Calculated properties

Compound  Space group  Case  Method  Remark  Result
MgCa3O4  #47  neutral native Mg interstitial (Mg_i), supercell of 32 atoms  r²SCAN  -  maximum host-atom displacement 1.054 Å
Zn2Hg2CdSe5  #119  -  r2SCAN+D4  -  heat of formation -0.56 eV/atom
Al4Au4Y3Sr  #6  -  MACE-MPA-0 (machine-learned potential)  -  heat of formation -0.74 eV/atom
AgY5Se4  #12  -  v2-sregTM  -  electronic density of states near the Fermi level (within about 0.4 eV) 0.494 states/eV per atom
Sn2Pb3S3Se2  #107  (110) surface, slab thickness = 8.9 Å  HSE06  -  computed smallest direct gap 1.163 eV
LiCsSeO4  #216  -  HSE06  -  cell length a 8.164 Å; crystal density 3.453 g/cm³; ⟨dNN⟩ 1.924 Å; mean separation ⟨d⟩ between cesium and its 16 closest neighbors 3.442 Å
In2S3  R-3c  Co substituting for In, 1 in 12  PBEsol  -  substitution energy E_sub 1.17 eV
GeSi15  Pmm2  neutral Si vacancy (site 3 of 11), 32-atom cell, Ge-rich  PBEsol  -  defect formation enthalpy ΔHf 3.38 eV
PNO  #145  C-for-N substitution (C_N), 16.7% C substitution  HSE06  -  cell length a 4.797 Å; unit-cell parameter c 5.257 Å; mean dopant–neighbour distance over the 2 closest atoms 1.674 Å; relative change in volume per atom 1.977 %
CoRuZrHf  #216  (110) surface, slab thickness = 9.0 Å  r²SCAN  -  magnetic moment per atom 0.19 μ_B/atom
Al4Ag  #87  -  rev-vdW-DF2  -  electronic density of states near the Fermi level (within about 0.4 eV) 0.369 states/eV per atom
MgCdZnTe3  -  (010) film, about 9 Å thick (on the ordered crystal's own axes)  HSE06  -  electron affinity (EA) 3.16 eV
MgCN2  R-3m  Pd substituting for Mg, 1 in 16  mBJ  -  computed maximum gap around the Fermi energy 2.299 eV; computed gap between the highest occupied and lowest unoccupied levels 1.968 eV
BaCuCrTe3  P21/m  -  PBEsol+DMFT  -  computed energy gap 0.24 eV
Ta2Cr2C3  #2  Zr-for-Ta substitution (Zr_Ta), site fraction 1/10  r²SCAN  -  cell length a 3.029 Å; unit cell dimension b 5.168 Å; unit-cell parameter c 5.401 Å; mean dopant–neighbour distance over the 5 closest atoms 2.270 Å; relative change in volume per atom 0.956 %
Al2PdPtCa  #129  neutral vacancy on the Al sublattice (V_Al) (5-fold site), 30-atom cell, chemical potentials of the pure elements  HSE06  doubtful: it includes the strain energy of another functional's geometry  defect formation enthalpy ΔHf 1.79 eV
Cu2CeSi2  #139  (100) surface, slab thickness = 6.0 Å  r2SCAN+D3(BJ)+SOC  -  electronic density of states near the Fermi level (within about 0.2 eV) 1.587 states/eV per atom
Cu6Ca6AsP3Sb2  #174  -  r²SCAN  -  mixing energy relative to Ca3Cu3As2Sb and Ca3Cu3P2Sb in the P-62m structure 0.479 meV/atom
D022 VAl3  I4/mmm  Be substituting for Al (site 2 of 2), 1 in 27  PBEsol  -  electronic density of states near the Fermi level (within about 0.4 eV) 0.322 states/eV per atom
Sr2Ag5Ga3  P-4m2  neutral Sr vacancy, 30-atom cell  PBEsol  -  electronic density of states near the Fermi level (within about 0.4 eV) 0.355 states/eV per atom
In4AuPd  #123  neutral Pd-on-Au antisite (Pd_Au), supercell of 24 atoms  LDA  -  electronic density of states near the Fermi level (within about 0.4 eV) 0.384 states/eV per atom
SnGe2SiSe4S4  #3  -  PBEsol  doubtful  hole effective mass mh* harmonically averaged over directions 1.311 m0
La2YIn3Te6  C2/m  -  r²SCAN  doubtful  CBM effective mass 0.65 m0
Ca4Mg3  R-3  neutral Ca-on-Mg antisite, 28-atom cell, Ca-rich  PET-MAD-S 1.6 (machine-learned potential)  -  defect formation enthalpy ΔHf 0.26 eV